When a neutral Ga vacancy defect in beta-GaS (P63/mmc) (biaxially strained by +1% in the (0001) plane, supercell of 32 atoms, gallium-rich) is calculated with vdW-DF2 (remark: doubtful: it includes the strain energy of another functional's geometry), the formation energy is 2.80 eV. When AgPt3Au2 (C2) is calculated with PET-OMat-S (machine-learned potential), the shear modulus (Hill average) is 36.74 GPa, the Young's modulus (Hill average) is 103.0 GPa, the highest zone-centre vibration of the computed cell is 176.0 cm⁻¹, the energy of mixing from Ag2Au and Pt2Au in the C2/c structure is -10.45 meV/atom, the Poisson's ratio (Hill average) is 0.401 and the longitudinal speed of sound in a polycrystal is 3.509 km/s. We ran PBEsol+D3 on a wurtzite InSb(10-10) slab (15.9 Å thick layer) (remark: doubtful: it includes the strain energy of another functional's geometry) and found that its surface energy is 0.52 J/m2. When a Ni(001) slab (3.5 Å thick layer) is calculated with PBEsol, the magnetic moment is 0.68 μB/atom. We ran PBE on neutral antisite Ru on the Hf sublattice in SrHfRu2Si2 (P4mm) (relative to the pure elements, supercell of 24 atoms) and found that its formation energy is 2.14 eV. We ran PBE on a W2Mo(10-10) slab (P-3m1) (11.6 Å thick layer) and found that its density of states within about 0.2 eV of the Fermi level is 0.663 states/eV per atom. When a LaSbTe(100) slab (P4/nmm) (10.9 Å thick layer) is calculated with SevenNet-0 (machine-learned potential), the surface energy is 0.62 J/m2. When the (001) surface of B20 AlPt (P213) (9.7 Å film) is calculated with MEAM (force field), the surface energy is 1.40 J/m2. When a neutral Zr vacancy defect in ordered Zr0.5Ti0.5N (P4/mmm) (32-site supercell) is calculated with r²SCAN, the density of states within about 0.4 eV of the Fermi level is 0.383 states/eV per atom. We ran MS2 on a neutral interstitial O atom in B6P (R-3m) (28-atom host supercell, P-rich regime) (remark: doubtful: it includes the strain energy of another functional's geometry) and found that its formation energy is -0.81 eV. When ordered Cd0.5Zn0.5Te0.5Se0.5 (R3m) is calculated with LDA, the lattice constant a is 4.236 Å, the lattice constant c is 20.96 Å, the density is 5.881 g/cm³, the mean distance to the nearest neighbour is 2.556 Å, the mean distance from Te to its 4 nearest neighbours is 2.682 Å and the mean distance from Se to its 4 nearest neighbours is 2.541 Å. When an IrPtGe2(100) slab (Pmn21) (9.1 Å thick layer) is calculated with PBEsol, the computed band gap is 0.00 eV.